Ba2 Pt1 (No. 166)
functional: PBEsol
volume: 42.6 Å³ per atom